First-principles data

With r2SCAN+rVV10, we obtain for a freestanding (0001)-oriented film of wurtzite ZnO (P63mc, 7 cation layers thick) (2×2 cell, with 2 × (OH⁻ added on the positive face and H⁺ added on the negative face) per 36 Å² cell) (remark: not checked against measurements) a mean cation–O bond length for 4-coordinate O on the positively polarized surface of 1.98 Å, a ⟨q_Bader⟩ of O_4c at the positive polar surface of -1.26 e, an average M–(μ_3-OH) bond length at the P+ surface of 2.17 Å and a mean Bader charge of μ_3-OH on the face at the positive end of the polarization of -0.70 e.